hafnium(III) nitride [No. 225], Ir diffusing by the vacancy mechanism, substitutional on the N site, paired with V_N / RPBE on r2SCAN geometries (remark: not checked against measurements; activation energies built on it missed their lab check) / activation energy for migration in three dimensions: 2.95 eV / highest saddle-point energy for solute jumps, relative to the most stable solute–vacancy pair: 2.69 eV
diffusion of the pair of substitutional P and a vacancy on Al sites along the Σ11 (113)[1-10] symmetric tilt grain boundary in L12 Al3Sc / PBEsol (remark: not checked against measurements; a lower path may exist) / migration barrier along [11̄0]: 1.39 eV / migration barrier along [332̄]: 1.45 eV / minimum migration barrier over directions, relative to the bulk value: 0.24 eV / migration barrier in the easiest direction minus the bulk's, plus the segregation energy: -0.33 eV
Ti₂CN [No. 141], migration of the Re interstitial, atomically ordered alloy / RPBE on r2SCAN geometries (remark: not checked against measurements) / migration energy along [100]: 1.06 eV / activation energy for migration in three dimensions: 1.40 eV / transition-state solution energy of Re, highest saddle, vs. elemental bulk Re: 10.56 eV
Ta2N [P-31m], Cr migration by the interstitial mechanism / optB86b-vdW on r2SCAN geometries (remark: not checked against measurements) / migration energy in the (001) plane: 0.80 eV / activation energy for migration in three dimensions: 0.94 eV / transition-state solution energy of Cr, highest saddle, vs. elemental bulk Cr: 6.86 eV / ΔE (true interstitial − most stable form, on a host atom's site): 0.07 eV / direct interstitial hopping barrier (no intermediate substitutional configuration): 0.73 eV
nickel monoaluminide [No. 221], La diffusing by the vacancy mechanism, substitutional on the Al site, paired with V_Al / optB86b-vdW on r2SCAN geometries (remark: not checked against measurements; activation energies built on it missed their lab check) / activation energy for migration in three dimensions: 2.83 eV / highest saddle-point energy for solute jumps, relative to the most stable solute–vacancy pair: 2.83 eV
rhodium aluminide [No. 221], Zn diffusing by the vacancy mechanism, substitutional on the Rh site, paired with V_Rh / RPBE on r2SCAN geometries (remark: not checked against measurements; an upper bound; activation energies built on it missed their lab check) / activation energy for migration in three dimensions: 3.16 eV / highest saddle-point energy for solute jumps, relative to the most stable solute–vacancy pair: 1.09 eV
Al₃Ru₂ [No. 139], Zr diffusing by the vacancy mechanism, substitutional on the Al site, paired with V_Al / optB86b-vdW on r2SCAN geometries (remark: not checked against measurements; a lower, disordered structure isn't counted; an upper bound; activation energies built on it missed their lab check) / migration energy in the (001) plane: 1.33 eV / upper bound on the migration barrier for three-dimensional diffusion: 3.65 eV / highest saddle-point energy for solute jumps, relative to the most stable solute–vacancy pair: 0.75 eV
titanium monosilicide [No. 62], migration of the Mg interstitial, b < c < a / r2SCAN (remark: not checked against measurements) / migration energy along [010]: 1.69 eV / activation energy for migration in three dimensions: 1.71 eV / transition-state solution energy of Mg, highest saddle, vs. elemental bulk Mg: 7.39 eV / ΔE (true interstitial − most stable form, on a host atom's site): 0.24 eV / direct interstitial hopping barrier (no intermediate substitutional configuration): 1.44 eV